First-principles data

HSE06-D3(BJ)//r2SCAN+rVV10 run on amorphous SiO₂ with a methylated surface, used as a model of SiOCH, having 2.8 Si-CH₃ and 1.4 OH per square nanometer, tricarbonyl(2,3-dimethylbutadiene)ruthenium adsorbed, 1.45 nm² cell (remark: not checked against measurements; one patch of a glass that a learned potential made; the slab may have a lower form) finished: energy change on adsorption of the intact molecule (negative if bound) = -0.77 eV